Calculated properties

Al₆ZnSiP₈ [Imm2, no. 44] | LAK | calculated density: 2.55 g/cm^3 | signed distance to the hull of all other phases (positive above): 32 meV/atom
MoAlLi₂O₄ [R3̄m, no. 166] | r2SCAN+U | volume per atom: 9 Å^3/atom
IrLi₂TeSe₅ [P1, no. 1] | r2SCAN meta-GGA | calculated density: 5.67 g/cm^3 | signed distance to the hull of all other phases (positive above): 140 meV/atom | energy of cohesion: 3.29 eV atom⁻¹ | total density of states (TDOS) at EF: 0.60 per eV per atom
MoLi₃N₃ [Cc, no. 9] | r2SCANh | E_f: -0.7 eV atom⁻¹
ZnFe [P4/mmm, no. 123] | r2SCAN meta-GGA | volume per atom: 13 Å^3/atom
CsNa7S20 [C2/c] | HSE06 hybrid DFT | magnetization M: 0.0 μB/atom
Fe₂AgLiTe₄ [I4̄, no. 82] | r2SCAN+rVV10 | volume per atom: 29 Å^3/atom
NiSrF₆ [R3̄, no. 148] | HSE06 hybrid DFT | theoretical bandgap: 4.1 eV